* amorphous Al0.53B0.47OxNy (N/(N+O) = 0.15): r2SCAN+rVV10 (remark: a learned potential made the glass) phonon heat capacity C_v(500 K) in the harmonic approximation 1.11 J/g·K, phonon heat capacity C_v(600 K) in the harmonic approximation 1.19 J/g·K
* amorphous Ge19Se7Si8Te66: r2SCAN (remark: a learned potential made the glass) ε(0) 20.918
* amorphous B18Co70Fe12: r2SCAN (remark: a learned potential made the glass; this method failed its lab check) lattice thermal conductivity at 300 K 0.97 W m-1 K-1
* amorphous Si95Zn5 oxide: r2SCAN+rVV10 (remark: a learned potential made the glass; this method failed its lab check; its conductivities tend to be low) Allen–Feldman thermal conductivity κ_AF at 300 K 0.912 W m-1 K-1, thermal diffusivity (300 K) 0.550 mm²/s
* amorphous O0.625Al0.25Hf0.125, chlorine interstitial (Cl_i), avg. over sites, E_F = 0 at the VBM, Cl2 molecule reference: r2SCAN (remark: the same calculation in HSE06 failed its lab check; a learned potential made the glass) ΔE_f (charge state +1) 0.61 eV, ΔE_f (charge state 0) 1.37 eV, ΔE_f (charge state -1) 2.01 eV
* amorphous Si0.89Ca0.11O1.89: r2SCAN+rVV10 (remark: a learned potential made the glass; this method failed its lab check; its conductivities tend to be low) Allen–Feldman thermal conductivity κ_AF at T = 600 K 1.11 W m-1 K-1
* amorphous Si0.73Sc0.27OxNy (N/(N+O) = 0.21): a learned potential density ρ 2.784 g cm⁻³, number density (ρ_N) 76.439 atoms/nm³, mean coordination of the cations 4.409
* amorphous Si0.9B0.1OxNy (N/(N+O) = 0.9): r2SCAN+rVV10 (remark: a learned potential made the glass) site-averaged B Born charge 1.98 e, site-averaged N Born charge -2.39 e, site-averaged O Born charge -2.02 e, site-averaged Si Born charge 3.28 e
* amorphous Si0.89Zr0.11OxNy (N/(N+O) = 0.45): r2SCAN with HSE06's shift (remark: a learned potential made the glass) theoretical E_Tauc 3.948 eV, real part of the refractive index at 633 nm 1.837
* amorphous Zr0.9Ti0.1O2: r2SCAN+rVV10 (remark: a learned potential made the glass) phonon heat capacity C_v(100 K) in the harmonic approximation 0.176 J/g·K, phonon heat capacity C_v(150 K) in the harmonic approximation 0.284 J/g·K, phonon heat capacity C_v(200 K) in the harmonic approximation 0.368 J/g·K, phonon heat capacity C_v(250 K) in the harmonic approximation 0.430 J/g·K, phonon heat capacity C_v(300 K) in the harmonic approximation 0.474 J/g·K, phonon heat capacity C_v(400 K) in the harmonic approximation 0.531 J/g·K
* amorphous Ti88Sr12 oxide: r2SCAN+rVV10 (remark: a learned potential made the glass) density ρ 4.05 g cm⁻³
* an amorphous solid of 5.0% H, 53.5% N, 41.5% Si by atoms, at 2.8 g/cm³: r2SCAN+rVV10 (remark: a learned potential made the glass) site-averaged H Born charge 0.14 e, site-averaged N Born charge -2.48 e, site-averaged Si Born charge 3.20 e